formula, space group, system, method, result
hexagonal Ag3Al (0001) surface, P6_3/mmc, -, r2SCAN, surface energy σ 0.98 J m⁻²
orthorhombic Y2NiGaSi5, Amm2, -, r2SCAN, density 4.59 g/cc; energy relative to competing phases 136 meV/atom; cohesive energy of the solid 4.84 eV atom⁻¹; Fermi-level density of states 0.37 per eV per atom
tetragonal La4Zn2O (116) surface, I4/mmm, -, r2SCAN, work function Φ 2.45 eV
trigonal TiNi3Al2, P-3m1, spin-orbit: if heavy, isotropic Eliashberg theory in r2SCAN, Tc from the isotropic Eliashberg equations using r2SCAN with any SOC correction applied 0.0 K
tetragonal Hf2Ge (332) surface, I4/mcm, -, r2SCAN, surface energy σ 2.13 J m⁻²
monoclinic Na3B3As2O9, P2_1/c, -, r2SCANh, εs 16.3
BiTa7O19, P-6c2, -, HSE06, calculated direct gap Eg^dir 4.52 eV; calculated SOC-corrected band gap 4.06 eV
Co2FeSn, Pmn21, -, r2SCAN, average volume per atom 13.6 Å3/atom
tetragonal AgInGeSe4, I-4, -, G0W0 from r2SCAN, "Nv*K* (electrons, G_0W_0) 0.9; minimum eigenvalue of the G0W0 electron effective mass tensor 0.15 m0; G₀W₀ conduction-band effective mass in the heavy-mass direction 0.18 m0; assured G₀W₀ conduction-band complexity factor 0.9; assured DOS mass md* for electrons from G₀W₀ 0.16 m0"
rhombohedral Sn4P3, R-3m, -, PBEsol with the coupling to phonons, Sommerfeld coefficient 6.40 mJ/(mol K²)
monoclinic Ag2HgSnTe2Se2 (010) surface, C2, -, r2SCAN+rVV10, surface energy σ 0.39 J m⁻²
monoclinic Ba2Bi2O2Te3, C2/m, -, "r2SCANh, of the electrons alone, at long wavelengths", birefringence magnitude 1.394; optical index n 3.114